DFT results

[LAK with a full core hole on r2SCAN geometries] amorphous ternary oxide containing indium and zinc in a mole ratio of 1 to 1, O atom (neighbours In at 2.05 Å (which has 4 O), In at 2.06 Å (5 O), In at 2.15 Å (6 O); 3.3 Å from the defect) at an O vacancy (charge +2; the missing O was bonded to 4 In; nearest metals In at 2.3 Å, In at 2.5 Å, In at 2.7 Å, In at 2.8 Å and Zn at 3.1 Å), 1 eV broadening, energy scale calibrated to ZnO's measured peak (remark: such values missed their lab check; a learned potential made the glass; includes a lasting rearrangement of the glass): photon energy at which the O K-edge absorption cross section first reaches 0.25 Mb = 530.83 eV, O K-edge absorption centroid position in the 528–548 eV window = 538.03 eV, O K-edge NEXAFS peak position (1st of 4) = 532.9 eV, E_peak (O K-edge XAS, 2nd of 4 peaks) = 537.8 eV, E_peak (O K-edge absorption, peak 3 of 4) = 539.4 eV, O K-edge NEXAFS peak position (4th of 4) = 543.8 eV
[DFT-HSE06] monoclinic Ga2O3, calcium–vacancy defect pair (Ca_Ga–V_O), on the Ga site with 4 O neighbours at a mean 1.84 Å and the O site with 3 Ga neighbours at a mean 1.91 Å, net spin 1 μB at charge +2 and 0 μB at charge +1, in a metastable form at charge +1: mass-weighted lattice relaxation ΔQ between the +2 and +1 charge states = 2.74 amu^½ Å, largest single-atom relaxation between charge states +2 and +1 = 0.20 angstrom